second intermediate in the aqueous cleavage of the Sn-O bond of Sn(OH)3-OZn(OH)(H2O)2 (a cluster model of an oxide of In, Ga, Zn or Sn, such as IGZO or ITO) by HF with H3O⁺, 3 further explicit waters, etchant at 1 mol/L, its parts already together, a path on which the metal first binds the new group; at this point: with the bond whole and a new group other than water on the metal; B3LYP-D4/C-PCM; angle between the newly bound group and the leaving group at the reaction center: 79 deg